BaMn5Sb4 in I-4m2, #119 | r2SCAN+rVV10 | largest atomic moment: 4.33 μB | magnetisation: 0.22 T | lead of parallel spins over the best other order: -293 meV per magnetic atom